First-principles data

Compound & Symmetry & Functional & Remark & Electron band mass [m₀] \\
\hline
Na2Se5 & C2/m, No. 12 & r2SCAN & - & 0.26 \\
Zn2SnSe3S & Cm, No. 8 & PBEsol & - & 0.14 \\
Ba2MgB2S6 & C2/m, No. 12 & WC & - & 0.62 \\
ZnIn2SnO6 & R3, No. 146 & v2-sregTM & - & 0.19 \\
AlYO3 & P2_1/m, No. 11 & N12 & - & 0.49 \\
MgCu2HfTe4 & I-42m, No. 121 & r2SCAN & - & 0.45 \\
Na3InI6 & R-3, No. 148 & r2SCAN & - & 0.60 \\
MgZn3Se4 & Pm & PBEsol+D3(BJ) & - & 0.12 \\
Cs2Pb2I5Br & Amm2, No. 38 & PBEsol & - & 0.17 \\
Li2ZnGeS4 & I-42m, No. 121 & rev-vdW-DF2 & doubtful & 0.27 \\
Ga2PbBr6 & R3, No. 146 & mTASK & - & 1.17 \\
Sr2AlO3H & I4mm & PBEsol & - & 1.54 \\
Sn4S7Te & R3m & HSE06 & - & 0.37 \\
TaSbV2O10 & Amm2, No. 38 & PBEsol+U & doubtful & 2.44 \\
Mg2Cd3S2Te3 & Imm2, No. 44 & r2SCAN & - & 0.17 \\
RbGaF4 & P4/mmm, No. 123 & r2SCAN & - & 0.52 \\
Rb3K2AgBiSb & R3m, No. 160 & r2SCAN & - & 0.17 \\
Mg3CdO4 & Cmmm, No. 65 & r2SCAN+D3(BJ)-ATM & - & 0.31 \\
Zn3TeN4 & I-42m, No. 121 & LDA & - & 0.08 \\
SrCu2GeS2Se2 & C2, No. 5 & r2SCAN+rVV10 & - & 0.42 \\
SrMgS2 & P4/mmm, No. 123 & r2SCAN & - & 0.23 \\
CuInAl4O8 & F-43m & r2SCAN & doubtful: the gap is so narrow that the bands may be inverted & 0.35 \\
Na2HgSnCl6 & R3, No. 146 & vdW-DF2 & - & 1.25 \\
Al2AsSb & R3m, No. 160 & r2SCAN+D3(BJ) & - & 0.13 \\
Na6B2AsP3 & R3, No. 146 & mBJ & - & 0.72 \\
Hg4Mg2SeTe5 & Cm, No. 8 & HISS & - & 0.08 \\
AlGa2P2Sb & Cm, No. 8 & r2SCAN & - & 0.26 \\
Rb4OCl2 & I4/mmm & PBEsol & - & 0.42 \\
Ga2Al3N5 & Imm2, No. 44 & v2-sregTM & - & 0.26 \\
LiCu2VSe2S2 & P2 & PBEsol & doubtful & 2.59 \\
SnHg2ZnTe4 & R3m, No. 160 & PBEsol & doubtful: the gap is so narrow that the bands may be inverted & 0.09 \\
LaInF6 & Fm-3m, No. 225 & WC & - & 0.83 \\